Calculated properties

DFT-r2SCAN run on Ba2VO4 (P2_1/c) finished: formation energy = -3.0 eV per atom
DFT (LDA) run on LaH2I (R-3m) (remark: doubtful: it includes the strain energy of another functional's geometry) finished: formation energy = -1.2 eV per atom